{"formula": "R-3 CaSnO3(10-14) on Pm-3m K3OI(100)", "xc": "r2SCAN+rVV10", "interfacial work of separation [J m-2]": 1.15, "shortest interatomic distance across the interface [Å]": 2.00, "interfacial dipole shift [eV]": 3.04}
{"formula": "Bi(01-12) on an AlGaN2(100) [wurtzite (11-20)] substrate", "xc": "r2SCAN+rVV10 with HSE06 band edges", "remark": "this method failed a lab check: a barrier's change between two metals on one substrate", "electron barrier height [eV]": 2.04, "hole barrier height [eV]": 2.35}